DFT results

When tetradymite-type Sb2Te2S (R-3m) is calculated with HSE06, the theoretical band-gap energy is 0.6 eV.
When the (312) surface of Fe2Be (I4/mcm) is calculated with r2SCAN, the vacuum work function is 4.5 eV.
When ZrMgN<sub>2</sub> (I4<sub>1</sub>/amd) is calculated with AMSET (on r2SCAN's bands), the electron mobility (μ<sub>e</sub>) in the PD is 459.8 cm²/(V s) and the photodiode hole mobility μ<sub>h</sub> is 134.1 cm²/(V s).
When Y4CuTe3 (Cmmm) is calculated with HSE06 (remark: without scattering by electrons; metallic, and in good metals electrons carry most of the heat; the lattice part leaves out scattering by electrons, so may be too high), the aa component of the lattice thermal conductivity tensor at 300 K (phonon Boltzmann equation, DFT-HSE06) is 8.29 W m⁻¹ K⁻¹, the lattice thermal conductivity κ<sub>b</sub> at 300 K from HSE06 BTE calculations is 6.43 W m⁻¹ K⁻¹, the lattice part of the thermal conductivity parallel to c at 300 K (Boltzmann transport theory, HSE06 hybrid DFT) is 7.61 W m⁻¹ K⁻¹, the Tr(κ<sub>L</sub>)/3 of the isotope-pure crystal at 300 K from the phonon Boltzmann equation with HSE06 is 7.54 W m⁻¹ K⁻¹ and the HSE06 BTE lattice thermal conductivity κ<sub>L</sub> in the best-conducting direction at 300 K is 8.29 W m⁻¹ K⁻¹.
We ran Boltzmann equation in r2SCAN, with Bi's mass set to 121.8 on Mg<sub>4</sub>Bi<sub>2</sub>O<sub>9</sub> (P-3c1) (temperature: 300, grain: 20, mass of: Bi, mass: 121.8) and found that its direction-averaged κ<sub>L</sub> (20 nm grains, 300 K, r²SCAN phonon BTE, one element's mass changed) is 2.77 W m⁻¹ K⁻¹.
We ran r2SCAN on Ca2TiSnO6 (P21/c) and found that its mean atomic volume is 12 Å3/atom.
When CaIrSn (Pnma) is calculated with r2SCAN+rVV10, the shear modulus G is 33 GPa and the elastic modulus is 90 GPa.
We ran r2SCAN on Ti<sub>5</sub>Si<sub>3</sub>N (P6<sub>3</sub>/mcm) and found that its magnetization M is 0.0 μ_B/atom.